Within r2SCAN, CaCrOTe2 [C2/m] is found to have a 3d orbital population per Cr atom (occupied states) of 4.7, a centroid of the occupied Cr 3d PDOS (EF = 0) of -2.03 eV, a 2p orbital population per O atom (occupied states) of 5.3, a centroid of the occupied O 2p PDOS (EF = 0) of -2.87 eV, a 5s orbital population per Te atom (occupied states) of 1.8 and a centroid of the occupied Te 5s PDOS (EF = 0) of -10.89 eV.
TiI2Cl [Amm2] was studied in r²SCAN+U+rVV10 (remark: elastically unstable), where its C11 equals 51.4 GPa, its C12 equals 2.9 GPa, its C13 equals 5.7 GPa, its C22 equals 19.5 GPa, its C23 equals 3.4 GPa and its C33 equals 20.8 GPa.